According to DFT-PBEsol, KSnAs (space group P6_3mc) (remark: without LO-TO splitting) has a highest zone-center phonon of 216 cm-1. At the DFT-r2SCAN level, Zr2RuSi (space group P6_3/mmc) (remark: without LO-TO splitting) shows a highest zone-center phonon of 386 cm-1.